Calculated properties

K2MgSiTe4 in I-42m, No. 121 by HSE06 => calculated E_g^dir 1.97 eV, calculated E_g^SOC 1.81 eV, calculated spin-orbit-corrected direct band-gap energy 1.93 eV
Ba2PrRuO6 in C2/m, No. 12 by r2SCAN (remark: 4f levels left out) => calculated E_g^dir 1.23 eV
NaAg3TiS4 in P-43m, No. 215 by HSE06 => calculated E_g^dir 2.90 eV, calculated E_g^SOC 2.43 eV
Ca2TaMoO6 in P2_1/c, No. 14 by HSE06 => calculated E_g^dir 2.61 eV
LiSc(IO3)4 in P-1, No. 2 by HSE06 => calculated E_g^dir 4.86 eV, calculated E_g^SOC 4.80 eV, calculated spin-orbit-corrected direct band-gap energy 4.80 eV
K2AmCl6 in P21/c by r2SCAN+rVV10 => calculated E_g^dir 0.64 eV, calculated E_g^SOC 0.62 eV
Na3Mg2SbO6 in C2/m, No. 12 by r2SCAN => calculated E_g^dir 4.29 eV, calculated E_g^SOC 4.10 eV
RbKSbF5 in Cmcm, No. 63 by HSE06 => calculated E_g^dir 6.21 eV, calculated E_g^SOC 6.04 eV, calculated spin-orbit-corrected direct band-gap energy 6.18 eV
RbCoSbF6 in P3, No. 143 by HSE06 => calculated E_g^dir 4.91 eV, calculated E_g^SOC 4.76 eV
BiCrPaO5 in C2/c, No. 15 by HSE06 => calculated E_g^dir 0.89 eV
C10H12FNO3 in P2_1, No. 4 by r2SCAN+rVV10 => calculated E_g^dir 4.33 eV
La2GeMoO8 in I-4, No. 82 by HSE06 => calculated E_g^dir 4.07 eV, calculated E_g^SOC 3.92 eV
PuH2Br6 in C2/c by r2SCAN+rVV10 => calculated E_g^dir 0.80 eV, calculated E_g^SOC 0.80 eV
Na2SrOsO5 in Immm, No. 71 by HSE06 => calculated E_g^dir 1.40 eV
PbNiUO6 in P312, No. 149 by HSE06 => calculated E_g^dir 2.47 eV, calculated E_g^SOC 2.26 eV
La2CuP2O in C2/m, No. 12 by HSE06 => calculated E_g^dir 0.47 eV, calculated E_g^SOC 0.31 eV, calculated spin-orbit-corrected direct band-gap energy 0.47 eV